{"formula": "BiBrCl2", "sg": "Cm", "xc": "r2SCAN+rVV10", "hole density of states mass [m_e]": 3.1, "effective density of valence states at 300 K [per cm³]": 1.4e+20, "distance to the next valence band [eV]": 0.05}
{"formula": "SrCa2Br6", "sg": "C2/m", "xc": "r2SCAN+rVV10", "hole density of states mass [m_e]": 1.4, "effective density of valence states at 300 K [per cm³]": 4.1e+19, "distance to the next valence band [eV]": 0.34}
{"formula": "Cd(XeF2)(BF4)2", "sg": "P21/c, monoclinic", "xc": "r2SCAN+rVV10", "hole density of states mass [m_e]": 9.7, "effective density of valence states at 300 K [per cm³]": 7.6e+20, "distance to the next valence band [eV]": 0.00}
{"formula": "Ba3Hf2Se7", "sg": "Cmmm, orthorhombic", "xc": "r2SCAN+rVV10", "hole density of states mass [m_e]": 4.8, "effective density of valence states at 300 K [per cm³]": 2.6e+20, "distance to the next valence band [eV]": 0.18}